Simulation summary

When Ca2NbNi3As4 (C222) is calculated with DFT-r2SCAN, the mean density of states in a window of roughly ±0.4 eV centred on E$_F$ is 0.468 states/eV per atom.
We ran SevenNet-0 (machine-learned potential) on LaNi$_3$PtGa$_6$ (Amm2, no. 38) and found that its E$_f$ is -0.58 eV per atom.